Calculated properties

WSi2 (space group I4/mmm) | RPBE + defect scattering theory (remark: not checked against measurements; this defect holds the excess only below a site fraction of about 8e-03 at 400 °C; only the initial slope, as a whole at.% may add far less; may not be converged with the cell's size) | residual resistivity per at.% of excess W (dilute limit, with Si vacancy as the compensating defect) 369 μΩ cm
TiF4 adsorbed on hydroxylated anatase TiO2(001), with 4.7 terminal OH per nm², coverage 0.78 per nm², intact | r²SCAN+rVV10 (remark: partly dissociated, with a bond stretched by over 18%; the real surface's reconstruction is left out) | net Bader charge on the adsorbate -0.31 e | vacuum level shift on adsorption 0.13 eV
extra hydrogen atom in an interstitial position near the (001) Si/SiO2 boundary (atomistic model 2), 0.4 Å into the Si from interface 2, bonded to 2 Si at charge +1, bonded to 1 Si at charge -1 | HSE (remark: one site in one model; its depth differs with its charge) | net spin moment (charge state +1) 0.00 μB | length of the H atom's shortest bond, to Si (charge state +1) 1.577 Å | intrinsic atomic orbital (IAO) charge of the H atom (charge state +1) -0.13 e
the gas-phase dissociative ionization e⁻ + SiCl(OH)3 → SiCl(OH)2⁺ + OH + 2 e⁻ | ωB97M-V//ωB97X-D3(BJ) (remark: not checked against measurements) | thermochemical threshold energy at 0 K 12.82 eV
Cl adsorbed on clean Pt(110), coverage 13.8 nm⁻², 0.87 nm² cell | r²SCAN+rVV10 (remark: a rebuilt layer, which a real surface needn't reach; from a provisional projection; its electronic state is in doubt; r2SCAN+rVV10's magnetism here may be an artefact) | mean Cl-Pt ICOHP (added Cl bonded to 2 Pt) -2.34 eV | mean Cl-Pt bond order ICOBI (added Cl bonded to 2 Pt) 0.35
amorphous InGaZnO4 (cooled at 270 K/ps), In atom (bonded to 5 O at 2.08 to 2.18 Å), defect-free, quenched sample 4 | HSE06 on r²SCAN geometries (remark: such values missed their lab check, which had only other elements; a learned potential made the glass) | quadrupole coupling C_Q of ¹¹⁵In 238 MHz
V_O near the a-HfO2/a-In2O3 interface, 0.3 Å into the amorphous In2O3 from interface 2, at a site bonded to 2 Hf + 2 In | HISS (remark: one site in one model; one charge is only metastable; the defect moves or rebonds away from this site; not converged with the cell's size; a lower structure may be missing; the same calculation in HSE06 missed its lab check) | transition level above valence band of amorphous In2O3 (+2/0) 4.09 eV
wurtzite GaN (space group P63mc), interstitial H, charge +1 | r²SCAN (remark: such values missed their lab check, which had only other elements) | initial-state Ga 2p binding-energy shift from the perfect crystal (one atom 1.9 Å from the defect's centre) 1.31 eV | initial-state Ga 2p binding-energy shift from the perfect crystal (mean over 3 atoms 2.4 Å from the defect's centre) 0.42 eV | initial-state Ga 2p binding-energy shift from the perfect crystal (one atom 3.4 Å from the defect's centre) 0.37 eV | initial-state Ga 2p binding-energy shift from the perfect crystal (mean over 2 atoms 4.3 Å from the defect's centre) 0.55 eV
rutile SnO2 (space group P42/mnm), Ru dopant on a Sn site | r²SCAN with HSE06 band edges | zero phonon line (hole capture at charge 0) 1.71 eV | relaxation energy (hole capture at charge 0) 0.59 eV | mean phonon energy (hole capture at charge 0) 72 meV | lower bound on the Huang Rhys factor (hole capture at charge 0) 8.1 | classical barrier to nonradiative capture (hole capture at charge 0) 0.54 eV | emission width at 300 K (hole capture at charge 0) 0.52 eV
reaction Co(acac)2(g) + 2 SiH3CH3(g) → CoSi2(s) + 4 C2H2(g) + 4 CO(g) + 9 H2(g), acac: acetylacetonate | rev-vdW-DF2 (remark: this method missed its lab check, putting depositions too far uphill) | electronic reaction energy 15.36 eV | reaction free energy with each gas at 1 bar (200 °C) 4.29 eV | reaction free energy with each gas at 1 bar (300 °C) 2.38 eV | reaction free energy with each gas at 1 bar (400 °C) 0.45 eV
H2O2 adsorbed on clean cubic TaN(100) (distorted), coverage 0.65 per nm², intact | r²SCAN+rVV10 (remark: the thin slab distorts; the surface is metastable, as it has a lower form; at best metastable, as a reacted form is lower in r2SCAN+rVV10) | deformation energy of the surface 0.08 eV | deformation energy of the adsorbate 0.04 eV | interaction energy of the deformed adsorbate and surface -1.34 eV | nonlocal dispersion term of the adsorption energy -0.19 eV | zero-point energy change on adsorption 0.05 eV | highest harmonic wavenumber of the adsorbate 3623 cm-1
bare Ir(111), C atom (bonded to H, O and 2 C) of intact adsorbed AlMe2(OiPr), coverage 0.98 per nm² | r²SCAN+rVV10 (remark: partly dissociated, with a bond stretched by over 18%) | bond length C-H 1.11 Å | bond length C-O 1.44 Å | bond length C-C 1.51 Å | height above the adsorbate-free surface's top heavy atom 3.0 Å
aqueous reaction H3PO4 + Hf(OH)3(NHHf(OH)3) → P(O)(OH)2(OHf(OH)3) + Hf(OH)3(NH2), undissociated molecules at 1 mol/L in pure water, no explicit solvent | ωB97M-V/SMD//B3LYP-D4 (remark: checked against only a few measurements) | Gibbs energy of reaction at 25 °C -79.6 kJ/mol | electronic energy of reaction -94.6 kJ/mol
CHCHCHC(C)CH* → CHCHCH* + CHCC* on Ni-terminated δ-Ni2Si(100) (b < a < c) | rev-vdW-DF2 | C-C distance in the transition state (breaking bond) 2.17 Å | magnitude of the transition state's imaginary frequency (rigid slab) 422 cm-1 | net Bader charge on the adsorbate in the transition state -2.14 e | zero-point correction to the forward barrier -0.14 eV
single gas-phase pair of neutral Al and Ni atoms, lowest electronic state found | scalar-relativistic r²SCAN | highest occupied orbital energy (1.8 Å apart) -3.93 eV | highest occupied orbital energy (2 Å apart) -3.66 eV
amorphous In-Ga-Zn oxide (In:Ga:Zn = 2:1:1), O atom (bonded to 3 In and 1 Ga; 2.55 Å from the defect) at interstitial H (charge +1; as a hydroxyl; nearest metals In at 2.4 Å, In at 2.5 Å, Ga at 2.6 Å, In at 2.8 Å and In at 3.0 Å) | HSE06 on r²SCAN geometries (remark: such values missed their lab check; a learned potential made the glass) | quadrupole coupling C_Q of ¹⁷O 1.78 MHz
clean copper (111) surface, reaction Ru(tmm)(CO)3 → Ru(tmm)(CO)2* + CO* (Ru(tmm)(CO)3 = tricarbonyl(trimethylenemethane)ruthenium) at a full inhibitor layer of benzenethiol (bound by PhSH → C6H5S* + ½ H2; 5.4 per nm²), less one molecule per cell,, 1.48 nm² cell, gas at 10 Pa | transition-state theory on r²SCAN+rVV10 (remark: not checked against measurements; a higher saddle may lie on the way; a lower path may exist; the inhibitors move aside, over an unknown barrier; with estimated vibrations) | log10 of the prefactor of the reaction from the adsorbed state in s⁻¹ (250 °C) 13.0 | log10 of the rate constant of the reaction from the adsorbed state in s⁻¹ (250 °C) -18.1
amorphous In-Ga-Zn oxide (In:Ga:Zn = 4:2:3), O atom (bonded to 1 In, 1 Ga and 1 Zn; to 1 In and 2 Ga without the defect; 1.88 Å from the defect) at an O vacancy (charge +2; the missing O was bonded to 2 In, 1 Ga and 1 Zn; nearest metals Ga at 2.0 Å, In at 2.1 Å, In at 2.5 Å, Zn at 2.6 Å and Zn at 3.2 Å) | LAK on r²SCAN geometries (remark: such values missed their lab check; a learned potential made the glass; the sign means little, as η is near 1) | quadrupole coupling C_Q of ¹⁷O 3.86 MHz
non-crystalline HfO2 with 6.7 surface OH groups per square nanometer, reaction O-H* + Hf(MeCp)2Me2 → O-Hf(MeCp)Me2* + MeCpH (Hf(MeCp)2Me2 = dimethylbis(methylcyclopentadienyl)hafnium) at a full inhibitor layer of aniline (bound by aniline + OH* → C6H6N* + H2O; 4.2 per nm²), 1.19 nm² cell, gas at 10 Pa | transition-state theory on HSE06-D3(BJ)//r²SCAN+rVV10 (remark: not checked against measurements; crowded by its periodic images; from a constrained structure, not a true saddle; one patch of a glass that a learned potential made; the final products' energy is unknown; with estimated vibrations) | log10 of the net rate per site in s⁻¹, ignoring competing reactions (150 °C) -74.2 | log10 of the net rate per site in s⁻¹, ignoring competing reactions (250 °C) -60.5 | log10 of the net rate per site in s⁻¹, ignoring competing reactions (350 °C) -51.2
Si44N62H26 model of a-SiN:H with 20% hydrogen content, reaction Si-N + NH3 → Si-NH2 + H-N of one molecule with one Si-N bond, at one 1.71 Å bond picked as typical, with the attacked Si bonded to 4 N, and the leaving N to 3 Si at angles of 111° and 131° to the bond | transition-state theory on r²SCAN+rVV10 (remark: not checked against measurements; the glass is a bond-switching model; the attacked bond doesn't fully break; no tunnelling or back reaction) | log10 of the prefactor in s⁻¹ (including the zero-point term, 25 °C) 14.6 | log10 of the rate constant in s⁻¹ (once the molecule is beside the bond, 400 °C) -4.1 | log10 of the rate per bond in s⁻¹ (in equilibrium with the gas at 1 bar, 400 °C) -20.8 | log10 of the prefactor in s⁻¹ (including the zero-point term, 400 °C) 13.5 | log10 of the rate constant in s⁻¹ (once the molecule is beside the bond, 900 °C) 3.0 | log10 of the rate per bond in s⁻¹ (in equilibrium with the gas at 1 bar, 900 °C) -9.9
the reaction Ru(C6H6)(chd)* → Ru(cyclo[CH2CHCHCHCHCH])(C6H6)* + H* on Ru(0001) precovered with 10.1 H per nm², 1.59 nm² cell, chd: 1,3-cyclohexadiene | optB88-vdW//rev-vdW-DF2 (remark: the same calculation in rev-vdW-DF2 missed its lab check on clean surfaces' barriers; the search may have missed a lower arrangement of the layer; any barrier to entering the layer is left out) | energy of the transition state relative to the gas-phase reactant -0.31 eV
SiMe3(NMe2) adsorbed on β-Si3N4(0001) with 6.0 F and 6.0 NH per nm², coverage 0.67 per nm², intact | r²SCAN+rVV10 | net Bader charge on the adsorbate 0.04 e | vacuum level shift on adsorption -0.16 eV
dissociative electron attachment to gas-phase PCl3 yielding Cl⁻ and PCl2 | ωB97M-V//ωB97X-D3(BJ) (remark: not checked against measurements) | thermochemical threshold energy at 0 K -0.27 eV
a-SiOCN (11 at.% H, Si40O40N18C10H14 supercell), reaction Si-C + NH3 → Si-NH2 + H-C of one molecule with one Si-C bond, at one 1.98 Å bond picked for a low transition state and for a low product, with the attacked Si bonded to 2 O, 1 N and 1 C, and the leaving C to 2 H and 2 Si at angles of 97°, 109° and 140° to the bond | PBE0-D3(BJ) on r²SCAN+rVV10 geometries (remark: the same calculation in r2SCAN+rVV10 missed its lab check on reaction energies; the glass is a bond-switching model) | reaction energy (from the free gas and the empty glass, negative if favourable) -2.72 eV